Q: What does r2SCAN give for a Mo interstitial in cubic yttrium oxide?
A: The d_min(Mo–O), q = +6 is 1.92 Å, the d_min(Mo–O), q = +5 is 1.89 Å, the d_min(Mo–O), q = +4 is 2.02 Å, the d_min(Mo–O), q = +3 is 2.13 Å, the d_min(Mo–O), q = +2 is 2.18 Å and the d_min(Mo–O), q = +1 is 2.25 Å.

Q: What does DD-RSH-CAM give for a Mo interstitial in α-alumina [R-3c] (remark: the guest may have taken a host atom's site)?
A: The d_min(Mo–O), q = +5 is 1.79 Å, the d_min(Mo–O), q = +4 is 1.88 Å and the d_min(Mo–O), q = +3 is 2.00 Å.

Task: estimate the DD-RSH-CAM result for a Mo interstitial in YAG (YAG).
Answer: d_min(Mo–O), q = 0 2.17 Å

Task: estimate the DD-RSH-CAM result for Mo on the Cu site in cuprite (cuprous oxide) (remark: this charge state isn't settled).
Answer: d_min(Mo–O), q = +3 2.04 Å, Mo off-site displacement, q = +3 0.06 Å, d_min(Mo–O), q = 0 1.81 Å and Mo off-site displacement, q = 0 0.26 Å

Task: estimate the DD-RSH-CAM result for Mo on the Nb site in rhombohedral lithium niobate [R3c].
Answer: d_min(Mo–O), q = -2 2.07 Å and Mo off-site displacement, q = -2 0.16 Å

Q: What does DD-RSH-CAM give for Mo on the Y site in trigonal yttrium oxyfluoride?
A: The d_min(Mo–O), q = +3 is 1.76 Å, the Mo off-site displacement, q = +3 is 0.29 Å, the d_min(Mo–O), q = +2 is 1.80 Å, the Mo off-site displacement, q = +2 is 0.26 Å, the d_min(Mo–O), q = +1 is 1.92 Å and the Mo off-site displacement, q = +1 is 0.21 Å.

Q: What does DD-RSH-CAM give for Mo on the Sc site in bixbyite scandium oxide (Wyckoff 8a site, 6-fold coordinated by O, mean neighbour distance 2.12 Å)?
A: The d_min(Mo–O), q = 0 is 2.13 Å, the Mo off-site displacement, q = 0 is 0.00 Å, the d_min(Mo–O), q = -1 is 2.16 Å and the Mo off-site displacement, q = -1 is 0.14 Å.

Task: estimate the HSE06 result for a Mo interstitial in anatase (titanium dioxide) (remark: this charge state isn't settled).
Answer: d_min(Mo–O), q = +6 1.75 Å, d_min(Mo–O), q = +5 1.75 Å, d_min(Mo–O), q = +4 1.88 Å, d_min(Mo–O), q = +3 1.89 Å and d_min(Mo–O), q = +2 1.95 Å

Q: What does r2SCAN give for a Mo interstitial in quartz-type germanium dioxide?
A: The d_min(Mo–O), q = +6 is 1.73 Å, the d_min(Mo–O), q = +5 is 1.80 Å, the d_min(Mo–O), q = +4 is 1.85 Å, the d_min(Mo–O), q = +3 is 1.75 Å, the d_min(Mo–O), q = +2 is 1.70 Å and the d_min(Mo–O), q = +1 is 1.68 Å.

Task: estimate the DD-RSH-CAM result for Mo on the Dy site in dysprosium oxide [Ia-3] (Wyckoff 8a site, 6-fold coordinated by O, mean neighbour distance 2.28 Å).
Answer: d_min(Mo–O), q = 0 2.16 Å, Mo off-site displacement, q = 0 0.00 Å, d_min(Mo–O), q = -1 2.16 Å and Mo off-site displacement, q = -1 0.08 Å

Q: What does DD-RSH-CAM give for Mo on Ti's site in Pb2ZrTiO6 [R3m] (remark: this charge state isn't settled)?
A: The d_min(Mo–O), q = -4 is 2.08 Å and the Mo off-site displacement, q = -4 is 0.20 Å.

Q: What does DD-RSH-CAM give for Mo on the Hf site in polar orthorhombic hafnium oxide [Pca2_1]?
A: The d_min(Mo–O), q = -1 is 2.05 Å, the Mo off-site displacement, q = -1 is 0.24 Å, the d_min(Mo–O), q = -2 is 2.08 Å, the Mo off-site displacement, q = -2 is 0.44 Å, the d_min(Mo–O), q = -3 is 2.08 Å and the Mo off-site displacement, q = -3 is 0.61 Å.